Computed values

TASK on r2SCAN geometries run on GaAs (F-43m) with Hf replacing 3.12% of the Ga atoms (6.9×10²⁰ cm⁻³), periodic dopants in the neutral charge state, lattice vectors of the r2SCAN-relaxed undoped host, spin-orbit effects omitted (remark: not checked against measurements) finished: calculated mean energy of the majority-spin Hf d level in the gap (above the valence band edge) = 1.64 eV, calculated bottom of the majority-spin Hf d level in the gap (above the valence band edge) = 1.54 eV, calculated top of the majority-spin Hf d level in the gap (above the valence band edge) = 1.77 eV, filling of the majority-spin Hf d level in the gap = 50 %, share on Hf of the majority-spin Hf d level in the gap = 64 %